First-principles data

Q: What does r2SCAN give for the (213) facet of NiV [I4₁/amd, no. 141]?
A: The work function is 4.02 eV.

Task: estimate the r2SCAN+rVV10 result for Al₃Ge₃Y [R3̄, no. 148].
Answer: enthalpy of formation -0.35 eV/atom

Q: What does the study of a defect (r2SCAN, against HSE06's band edges, with one trapped carrier's self-interaction removed) give for an Ir vacancy in IrO₆Sc₃ [R3̄, no. 148]?
A: The defect formation energy E_f (E_F at midgap, most favorable chemical potentials) is -1.20 eV and the mid-gap defect formation energy minimised over sites and allowed chemical potentials is -1.20 eV.

Q: What does r2SCAN+rVV10 give for BaO₉Ti₄ [Pmmn, no. 59]?
A: The crystallographic density D_x is 4.54 g/cm3, the ΔE vs. competing phases is 12 meV per atom and the atomisation energy per atom is 6.82 eV/atom.
Experimentally, it has a density of 4.6 g/cm³ (given as specific gravity).

Q: What does the Bethe-Salpeter equation (on r2SCAN's bands, from HSE06's gap) give for HfLi₂O₆Te [R3, no. 146] (gap: HSE06)?
A: The first bright exciton energy (based on the HSE06 gap) is 4.85 eV.

Task: estimate the HSE06 result for Bi3Cu4ScW8O32 [P-1].
Answer: calculated E_gap with SO coupling 2.02 eV, crystallographic density D_x 7.70 g/cm3 and ΔE vs. competing phases 33 meV per atom

Q: What does RPBE give for the (201̄) facet of As₄Ba₃Cd₂ [C2/m, no. 12]?
A: The DFT-RPBE adsorption energy E_ads of O is -0.147 eV, the OOH adsorption energy using the revised PBE functional of Hammer, Hansen and Nørskov is 2.25 eV and the RPBE-calculated ΔE_ads(O) − ΔE_ads(OOH) is -2.40 eV.

Q: What does r2SCAN, against HSE06's band edges give for Sb replacing Se in Be₃Se₄Zn [P4̄3m, no. 215]?
A: The acceptor energy level E_A measured from the top of the valence band is 1.71 eV and the depth of the defect's deepest level from the nearer band edge is 1.71 eV.

Task: estimate the r2SCAN result for the P interstitial in GeN₂Ti₄ [Cmcm, no. 63].
Answer: difference in total cell magnetic moment (with minus without one interstitial P atom) 0.00 μB

Q: What does r2SCAN give for La₄O₁₃Si₃Sr [P6₃, no. 173]?
A: The magnetization M is 0.00 μB per atom.

Q: What does RPBE give for the (001) facet of Ruddlesden-Popper Mo₂O₇Sr₃ [I4/mmm, no. 139] (remark: on (001), nearest to O and Sr)?
A: The RPBE energy barrier for dissociative chemisorption of H₂(g) is 0.24 eV and the DFT-RPBE transition state energy for dissociative chemisorption of H₂ is 0.24 eV.

Q: What does HSE06 give for Ca2NiTeO6 [P21/c]?
A: The calculated minimum direct band gap is 4.15 eV.

Q: What does HSE06 give for Bi₂SnTe₄ [R3̄m, no. 166]?
A: The calculated bandgap is 0.79 eV.

Q: What does r2SCAN give for B₈MoRh₁₈Zn₁₀ [P4/mbm, no. 127]?
A: The crystallographic density D_x is 9.87 g/cm3, the ΔE vs. competing phases is 49 meV per atom, the atomisation energy per atom is 4.96 eV/atom and the DOS at the Fermi level is 0.30 per eV per atom.

Q: What does r2SCAN give for the (100) facet of CoSb₂Ti₅ [I4/mcm, no. 140]?
A: The surface energy γ is 1.19 J/m^2.

Q: What does PBEsol give for InLa₂Zn₅ [Amm2, no. 38]?
A: The crystallographic density D_x is 7.29 g/cm3, the ΔE vs. competing phases is 18 meV per atom and the DOS at the Fermi level is 0.44 per eV per atom.